- TiZr5BSb2 (space group Amm2, #38): DFT-r2SCAN density of states within about 0.4 eV of the Fermi level 0.443 states/eV per atom, energy of mixing from Ti6BSb2 and Zr6BSb2 in the P-62m structure -7.214 meV/atom
- Cs2RuCl2Br4 (space group I4/mmm), neutral Ru vacancy, 36-atom cell: DFT-r2SCAN density of states within about 0.4 eV of the Fermi level 0.403 states/eV per atom, spin polarisation near the Fermi level -62.59 %, net spin moment of the cell 6.01 μB, largest spin moment on one atom 1.531 μB
- La8Sb5Te (space group I-4, #82): AM05 density of states within about 0.4 eV of the Fermi level 0.954 states/eV per atom
- Zr2Mo3Si4 (space group P21/c), neutral Ar interstitial, 36-atom cell: DFT-HSE06 density of states within about 0.4 eV of the Fermi level 0.419 states/eV per atom
- PtIr3 (space group C2/m, #12), Ag incorporated on the Pt sublattice, 1 in 9: DFT-r2SCAN density of states within about 0.4 eV of the Fermi level 1.006 states/eV per atom
- BaSr2AlO (space group P4/mmm): DFT-HSE06 density of states within about 0.4 eV of the Fermi level 0.591 states/eV per atom, highest zone-centre vibration of the computed cell 213.6 cm⁻¹
- TiHfGe (space group P31m, #157), Ta incorporated on the Hf sublattice, 1 in 9: DFT-PBEsol density of states within about 0.4 eV of the Fermi level 0.567 states/eV per atom
- CoY2LaSr (space group P4/mmm, #123), neutral Y-on-Sr antisite defect, 30-atom cell: DFT-HSE06 density of states within about 0.4 eV of the Fermi level 0.902 states/eV per atom
- SnPt3La (space group P2, #3), Al incorporated on the Sn sublattice, 1 in 6: DFT-r2SCAN density of states within about 0.4 eV of the Fermi level 0.404 states/eV per atom
- ZnCa (space group P63/mmc, #194): DFT-r2SCAN density of states within about 0.4 eV of the Fermi level 0.679 states/eV per atom
- GaCu2AuSc4 (space group R-3m, #166), Pt incorporated on the Au sublattice, 1 in 4: r²SCAN+SOC density of states within about 0.4 eV of the Fermi level 0.637 states/eV per atom
- SnZr5Sb2 (space group C2/c, #15), In incorporated on the Sn sublattice, 1 in 4: DFT-r2SCAN density of states within about 0.4 eV of the Fermi level 0.714 states/eV per atom
- In3Au4MgSr2 (space group C222, #21): DFT-r2SCAN density of states within about 0.4 eV of the Fermi level 0.473 states/eV per atom
- ZnAgPd2 (space group Fm-3m, #225): optB88-vdW density of states within about 0.4 eV of the Fermi level 0.235 states/eV per atom
- ZnPdY (space group P31m, #157), In incorporated on the Zn sublattice, 1 in 9: TM density of states within about 0.4 eV of the Fermi level 0.666 states/eV per atom
- TiCu2Al (space group Fm-3m): GAM density of states within about 0.4 eV of the Fermi level 0.499 states/eV per atom